Formula  Space group  Functional  Largest atomic moment [μB]  Magnetisation [T]  Lead of parallel spins over the best other order [meV per magnetic atom]
PbBiMn2AlO8  Cm, #8  r²SCAN+U+rVV10  2.59  0.00  -3
Bi2CoO4 (bismuth cobalt oxide)  P-421c, #114  r²SCAN+U  2.50  0.00  -7